DFT results

We ran harmonic transition-state theory on r²SCAN+rVV10//rev-vdW-DF2 on the reaction CH3CH(CH3)OH* → CH3C(CH3)OH* + H* on Ir(111) precovered with 1.9 hfac per nm² (1.61 nm² cell, hfac: hexafluoroacetylacetonate) (remark: the same calculation in rev-vdW-DF2 missed its lab check on clean surfaces' barriers; the barrier may be too low, as DFT didn't follow the whole path; any barrier to entering the layer is left out; may be too fast, as any rise to the separated fragments isn't counted) and found that its log10 of the reactive uptake coefficient at 300 °C, excluding site blocking by the layer is 0.0.

We ran rev-vdW-DF2//r²SCAN+rVV10 on the reaction O-SiH3* + HCOOH → O-SiH2(O2CH)* + H2 (co-reactant's ligand exchange; following O-H* + SiH3(NiPr2) → O-SiH3* + HNiPr2; the grafted Si is bonded to one O of the surface) on α-cristobalite SiO2(101) with 4.9 single silanols per nm² (1.63 nm² cell) (remark: r2SCAN+rVV10 missed its lab check on barriers) and found that its activation energy from the adsorbed state is 1.23 eV, its energy of the transition state with respect to the infinitely separated reactants is 0.50 eV and its activation barrier for the reverse reaction, starting from the adsorbed products is 1.37 eV.

When the aqueous conversion of [Mg(C6H4O2)(OH)(H2O)2]⁻ (trigonal bipyramidal, singlet, ligand bound by 2 phenolic O) to [Mg(C6H4O2)(OH)(H2O)]⁻ (tetrahedral, singlet, ligand bound by 2 phenolic O) (balanced by liquid water; ligand, in any protonation state: catecholate) is calculated with ωB97M-V/SMD//B3LYP-D4 with no outer waters (remark: not checked against measurements), the ΔG⦵ at 25 °C is 4.0 kJ/mol.

When the Y_Al-C_O associate in corundum (Al₂O₃) (charge -1, spin 1/2, about C1 symmetry, nucleus: Al with 5 O at 1.85 to 2.04 Å and 1 C at 1.91 Å, 1.91 Å from the atom with the most spin) is calculated with PBEsol on HSE06 geometries (remark: the isotropic part lacks core polarization), the ²⁷Al isotropic hyperfine coupling constant is -34.3 MHz and the b(²⁷Al) = (A∥ − A_iso)/2 is 2.34 MHz.

When Pdᵢ in O3 W1 in P2₁/c is calculated with HSE06 (remark: a lower state may be missing; less sure for a partly filled d or f shell; a charge may not be stable; the host's gap is unsure; this method missed its lab check), the (+3/+4) level relative to the valence band maximum is 1.51 eV, the (+3/+4) level's depth below the conduction band minimum is 1.65 eV, the (+2/+3) level relative to the valence band maximum is 1.70 eV and the (+2/+3) level's depth below the conduction band minimum is 1.47 eV.

When the aqueous oxidation of the SiHF-Si back bond at an edge site of an H-capped Si10 cluster modelling silicon (100), by H₂O₂ with HF (microsolvated by 3 additional waters, 1 M etchant with its components preassociated, oxidation via a stepwise route) is calculated with ωB97M-V/SMD//B3LYP-D4 (remark: this method missed its lab check; the change with temperature is unreliable), the largest free energy barrier at 80 °C measured from the reactants or any preceding minimum is 80.6 kJ/mol and the log10 of the Eyring rate constant per bond (s⁻¹) at 80 °C and 1 M preassociated etchant is 0.9.

When helium diffusing interstitially in N1 Zr1 in Fm-3m (in a 1 bar helium atmosphere, treated as a dilute solid solution with no compound phases) is calculated with r²SCAN+rVV10 + harmonic transition-state theory on rescaled r²SCAN geometries and vibrations (remark: not checked against measurements), the log₁₀[Φ/(atoms m⁻¹ s⁻¹)] at 100 °C is -53.1, the log₁₀[Φ/(atoms m⁻¹ s⁻¹)] at 400 °C is -22.2 and the log₁₀[Φ/(atoms m⁻¹ s⁻¹)] at 800 °C is -7.9.

We ran r²SCAN+rVV10 on the reaction N-Zr(C5H5)(NMe2)2* + N2H4 → N-Zr(C5H5)(NMe2)(NHNH2)* + HNMe2 (co-reactant's ligand exchange; following N-H* + ZrCp(NMe2)3 → N-Zr(C5H5)(NMe2)2* + HNMe2; the grafted Zr is bonded to one NH of the surface) on β-Si3N4(0001) with 6.0 NH2 and 6.0 NH per nm² (1.50 nm² cell) (remark: charges from the smooth valence density) and found that its effective Bader charge at the TS geometry of the Zr atom taking part in the reaction is 2.34 e and its effective Bader charge at the TS geometry of the H atom taking part in the reaction is 0.49 e.